First-principles data

At the r2SCAN level, Tb₄ZnSi₃ (Pmm2) (remark: 4f moments left out; the magnetic order is undecided) shows a largest local moment of 0.10 μB, a saturation magnetisation μ_0M_s of 0.00 T, a magnitude of the spin polarization at the Fermi level of 10 % and a FM stabilisation energy against the most favourable competing order of 0.0 meV per magnetic atom.
At the r2SCAN level, Sc₆FeAs₂ (P-62m) shows a total magnetic moment per atom of 0.06 Bohr magnetons per atom.
According to r2SCAN, HfTaN₂ (Pbcm) has a volume of 11.1 Å³ per atom.
At the r2SCAN level, HeV₅₄ (P-4m2) (nonmagnetic calculation) shows a ρ of 6.33 g/cm^3, an energy of cohesion of 4.53 eV per atom and a total density of states (TDOS) at E_F of 1.497 per eV per atom.